Computed values

crystal & space group & theory & remark & alloy formation enthalpy from the Pm-3m parent compounds Ni3Al and Co3Al [meV atom⁻¹] \\
\hline
CoNi5Al2 & I4/mmm & PBEsol+SOC & doubtful: it includes the strain energy of another functional's geometry & 13.95 \\